- Sn4Hf3GeN8 in Pm, under biaxial strain of +1% in the (100) plane: DFT (LDA) longest Sn bond length in the first coordination shell 2.278 Å, ε_zz (z normal to the (100) plane) -0.864 %
- ordered PdSn0.5Ge0.5 in Pmn2_1, -1% uniaxial deformation along [100]: DFT-r2SCAN longest Sn bond length in the first coordination shell 3.132 Å, average strain perpendicular to the loading direction 0.410 %
- copper cobalt tin selenide (Cu2CoSnSe4) in Fmm2, -1.5% uniaxial deformation along [001]: DFT-PBEsol longest Sn bond length in the first coordination shell 2.637 Å, average strain perpendicular to the loading direction 0.585 %
- ordered Sn0.5Ge2Si0.5N4 in C2/m, under biaxial strain of -1.2% in the (010) plane: DFT-PBE longest Sn bond length in the first coordination shell 2.107 Å, ε_zz (z normal to the (010) plane) 0.561 %